TiO(SO4) (Pnma, No. 62)
functional: r²SCAN + spin-orbit coupling
spin-orbit-induced spin splitting in the valence band: 0.00 meV
linear-in-k valence-band spin-splitting parameter: 0.00 eV Å
spin-orbit-induced spin splitting in the conduction band: 0.00 meV
k-linear conduction-band spin-splitting coefficient: 0.00 eV Å

C5H5CuIN3O2 (P2_1/c, No. 14)
functional: r²SCAN + spin-orbit coupling
spin-orbit-induced spin splitting in the valence band: 0.00 meV
linear-in-k valence-band spin-splitting parameter: 0.00 eV Å
spin-orbit-induced spin splitting in the conduction band: 0.00 meV
k-linear conduction-band spin-splitting coefficient: 0.00 eV Å

K2BaCeF8 (I-4m2, No. 119)
functional: r²SCAN + spin-orbit coupling
spin-orbit-induced spin splitting in the valence band: 0.00 meV
spin-orbit-induced spin splitting in the conduction band: 0.00 meV

TeSe2 (P2)
functional: r²SCAN + spin-orbit coupling
spin-orbit-induced spin splitting in the valence band: 160 meV
spin-orbit-induced spin splitting in the conduction band: 20 meV

Sr3Ga2P4 (C2/c, No. 15)
functional: r²SCAN + spin-orbit coupling
spin-orbit-induced spin splitting in the valence band: 0.00 meV
linear-in-k valence-band spin-splitting parameter: 0.00 eV Å
spin-orbit-induced spin splitting in the conduction band: 0.00 meV
k-linear conduction-band spin-splitting coefficient: 0.00 eV Å

CaZnTi2O6 (C2/c)
functional: r²SCAN + spin-orbit coupling
spin-orbit-induced spin splitting in the valence band: 0.00 meV
linear-in-k valence-band spin-splitting parameter: 0.00 eV Å
spin-orbit-induced spin splitting in the conduction band: 0.00 meV
k-linear conduction-band spin-splitting coefficient: 0.00 eV Å

Rb2Ag2BaCl6 (C2/m)
functional: r²SCAN + spin-orbit coupling
spin-orbit-induced spin splitting in the valence band: 0.00 meV
linear-in-k valence-band spin-splitting parameter: 0.00 eV Å
spin-orbit-induced spin splitting in the conduction band: 0.00 meV
k-linear conduction-band spin-splitting coefficient: 0.00 eV Å

K2PbGeBr6 (R3, No. 146)
functional: r²SCAN + spin-orbit coupling
spin-orbit-induced spin splitting in the valence band: 7 meV
linear-in-k valence-band spin-splitting parameter: 0.36 eV Å
CB split-off energy: 0.95 eV
spin-orbit-induced spin splitting in the conduction band: 66 meV
k-linear conduction-band spin-splitting coefficient: 1.0 eV Å

RbSbF6 (R-3, No. 148)
functional: r²SCAN + spin-orbit coupling
spin-orbit-induced spin splitting in the valence band: 0.00 meV
linear-in-k valence-band spin-splitting parameter: 0.00 eV Å
spin-orbit-induced spin splitting in the conduction band: 0.00 meV
k-linear conduction-band spin-splitting coefficient: 0.00 eV Å

C16H12B2Mn2O6 (P2_1/c, No. 14)
functional: r²SCAN + spin-orbit coupling
spin-orbit-induced spin splitting in the valence band: 0.00 meV
linear-in-k valence-band spin-splitting parameter: 0.00 eV Å
spin-orbit-induced spin splitting in the conduction band: 0.00 meV
k-linear conduction-band spin-splitting coefficient: 0.00 eV Å

Y2ZrSe5 (Cmcm)
functional: r²SCAN + spin-orbit coupling
spin-orbit-induced spin splitting in the valence band: 0.00 meV
linear-in-k valence-band spin-splitting parameter: 0.00 eV Å
spin-orbit-induced spin splitting in the conduction band: 0.00 meV
k-linear conduction-band spin-splitting coefficient: 0.00 eV Å

Li2Sn(OH)6·2H2O (P2_1/c, No. 14)
functional: r²SCAN + spin-orbit coupling
spin-orbit-induced spin splitting in the valence band: 0.00 meV
linear-in-k valence-band spin-splitting parameter: 0.00 eV Å
spin-orbit-induced spin splitting in the conduction band: 0.00 meV
k-linear conduction-band spin-splitting coefficient: 0.00 eV Å